Simulation summary

Formula  Case  Theory  Remark  q_stable at EF = E_VBM of orthorhombic Hf₀.₅Zr₀.₅O₂ [e]  Lowest-formation-energy charge state at the CBM of orthorhombic Hf₀.₅Zr₀.₅O₂ [e]
V_O–H complex near the o-Hf₀.₅Zr₀.₅O₂(100)/a-SiO₂ interface  offset 1.8 Å from interface no. 2 toward the interior of the orthorhombic Hf₀.₅Zr₀.₅O₂  DFT-r2SCAN  one site in one model; shallow levels aren't counted; the passivant doesn't stay bonded at the defect; its depth differs with its charge  3  -1